Simulation summary

* Ti5Si3 on InGaAs2(001): r2SCAN with HSE06 band edges (remark: this method failed a lab check: a barrier's change between two contacts on one III–V crystal; this method failed a lab check: a barrier's change between two nitrides or other such compounds on Si or Ge) electron barrier 0.00 eV, hole barrier 0.52 eV
* a-Zr0.8Y0.2O1.63N0.18/GaN: r2SCAN with hybrid band edges (remark: a learned potential made the glass; this method failed a lab check: barrier for electrons) electron barrier 1.034 eV
* Mg2SiO4(100)–Mo(110) interface: r2SCAN+rVV10 (remark: this method failed a lab check: a work of adhesion's change between two substrates) work of separation 1.12 J/m², work of adhesion (at most twice the metal's surface energy) 1.12 J/m², contact angle 132 degrees
* YPd3 in contact with GaN(000-1): r2SCAN with HSE06 band edges (remark: this method failed its lab check) electron barrier 1.37 eV, hole barrier 1.79 eV
* CaSe(100)/CaPtF6(11-20): r2SCAN+rVV10 work of separation 0.81 J/m², shortest distance across 2.11 Å, interface dipole -2.04 eV
* P63/mmc Lu(0001) on P4/nmm BaHfN2(001): r2SCAN+rVV10 with HSE06 band edges (remark: this method failed a lab check: a barrier's change between two metals on one substrate) electron barrier 0.07 eV, hole barrier 2.07 eV
* β-Al1.25In0.5Ga0.25O3/β-Al0.5In0.25Ga1.25O3 on β-Al0.5In0.25Ga1.25O3(010): a dielectric-dependent hybrid with spin–orbit coupling electron barrier from the first layer into the second -0.206 eV, computed first layer's gap 5.577 eV, computed second layer's gap 5.135 eV
* ScAl3(110)/CdSnP2(110) interface: r2SCAN+rVV10 with HSE06 band edges (remark: this method failed a lab check: a barrier's change between two metals on one substrate) electron barrier 0.20 eV, hole barrier 1.00 eV
* LaCu2 in contact with GaP(001): r2SCAN with HSE06 band edges (remark: this method failed its lab check) electron barrier 0.75 eV, hole barrier 1.49 eV
* Cmce Ga(111) on P-3m1 CaMg2N2(0001): r2SCAN+rVV10 with HSE06 band edges (remark: this method failed a lab check: a barrier's change between two metals on one substrate) electron barrier 1.90 eV, hole barrier 1.40 eV
* Nb(110)/hexagonal CdSe(10-10): r2SCAN+rVV10 shortest distance across 2.63 Å, interface dipole -0.20 eV
* interstitial potassium at a rough SiO2/Si(001) interface, impurity sheet density 1.69×10¹⁴ cm⁻²: r2SCAN (remark: a nearly equal site gives another shift; includes band bending; a lone dopant may differ; an idealized interface; this method failed its lab check) potential step from the dopant (rise of SiO2's bands against Si's) -2.82 eV